First-principles data

The (100) surface of Pt4Pd (C2/m) (4.0 Å film) was studied in PBEsol, where its surface energy per unit area equals 2.20 J/m^2.

Within BLYP, the (001) face of delta′-Ti2N (slab thickness = 4.4 Å) (remark: doubtful: it includes the strain energy of another functional's geometry) is found to have a surface energy per unit area of 1.29 J/m^2.

Within PBEsol, the (010) face of loellingite FeAs2 (slab thickness = 15.0 Å) (remark: doubtful: it includes the strain energy of another functional's geometry) is found to have a surface energy per unit area of 1.64 J/m^2.

The (11-20) face of TaScBa2S6 (R-3, #148) (slab thickness = 3.5 Å) was studied in PET-OMAD-S (machine-learned potential), where its surface energy per unit area equals 0.78 J/m^2.